Simulation summary

HSE gives NbPtCu4 [F-43m] (biaxial ε_∥ = +3.6%, (001) plane) a computed E_gap of 0.00 eV.